Task: estimate the rVV10 result for At1 Br2 Cl1 (Cmc2₁).
Answer: E_f -0.50 eV per atom

Task: estimate the MS1 result for Fe4 P4 Ta1 V3 (Pm) (remark: doubtful: it includes the strain energy of another functional's geometry).
Answer: E_f -0.72 eV per atom

Task: estimate the PBEsol result for BaLaNO (Pmc21).
Answer: E_f -1.91 eV per atom

Q: What does HSE06 give for Ta2Nb2Mn (I4/mmm) (remark: doubtful: it includes the strain energy of another functional's geometry)?
A: The E_f is 0.20 eV per atom.